Compound  Symmetry  System  Theory  Remark  Defect formation energy [eV]
orthorhombic GaAg3Ba4  Pmm2, No. 25  neutral V_{Ba} (next to 6 Ag and 1 Ga), 32-atom cell, chemical potentials of the pure elements  r2SCAN+D4  -  1.65
rhombohedral Hf2BTe  R-3m, No. 166  neutral V_{Te}, 28-atom cell, chemical potentials of the pure elements  optB88-vdW  doubtful: it includes the strain energy of another functional's geometry  2.23
orthorhombic Ni2Pt3Fe  Cmmm, No. 65  neutral Ni_{Fe}, 36-atom cell, chemical potentials of the pure elements  PET-OMat-S (machine-learned potential)  -  0.28
Cd3SnS4  P4/mmm  neutral S vacancy (next to 5 Cd and 1 Sn), 32-atom cell, from the pure elements  hybrid DFT (HSE06)  doubtful: it includes the strain energy of another functional's geometry  2.63
tetragonal BiPd6Ta  P4/mmm, No. 123  neutral V_{Pd} (next to 8 Pd and 4 Ta), 32-atom cell, chemical potentials of the pure elements  DFT (PBEsol)  -  2.06
tetragonal Ti2CaSrO6  I-42m, No. 121  neutral V_{Ti}, 40-atom cell, chemical potentials of the pure elements  SevenNet-0 (machine-learned potential)  -  14.23
trigonal Zn8S3Se3Te2  P3m1, No. 156  neutral Se_{Te} (site 1 of 2), 48-atom cell, chemical potentials of the pure elements  DFT-LDA  doubtful: it includes the strain energy of another functional's geometry  -0.63
rhombohedral Al3GaAs4  R3m, No. 160  neutral V_{As} (site 6 of 8), 48-atom cell, chemical potentials of the pure elements  hybrid DFT (HSE06)  doubtful: it includes the strain energy of another functional's geometry  4.62